Computed values

hexagonal GaP by GGA-PBEsol → G_VRH 52.65 GPa, VRH-averaged elastic modulus E 130.7 GPa, elastic stiffness c11 161.1 GPa, elastic stiffness c12 53.22 GPa, elastic stiffness c13 35.21 GPa [experiment: GaP (F-43m): shear modulus 56 GPa (polycrystal, 298 K), Young's modulus 139 GPa (polycrystal, 298 K)]
Hf4ZrN5 in R-3m by PET-OMAD-S (machine-learned potential) → G_VRH 152.6 GPa, VRH-averaged elastic modulus E 382.5 GPa, Poisson's ratio (Voigt–Reuss–Hill average) 0.254, longitudinal sound speed in the polycrystalline material 6.036 km s⁻¹, aggregate shear-wave velocity VS 3.467 km s⁻¹, Debye temperature derived from elastic moduli 508.6 K
PbSnHf2O6 in P4/mmm by MACE-MPA-0 (machine-learned potential) → elastic stiffness c44 58.89 GPa, Poisson's ratio (Voigt–Reuss–Hill average) 0.303, longitudinal sound speed in the polycrystalline material 5.504 km s⁻¹, aggregate shear-wave velocity VS 2.924 km s⁻¹, Debye temperature derived from elastic moduli 400.8 K
ZrS2 in P-3m1, -2.25% biaxial strain in the (0001) plane by GW (G0W0@PBE) → calculated bandgap energy 1.30 eV [experiment: unstrained ZrS2 (P-3m1): band gap 1.82 eV]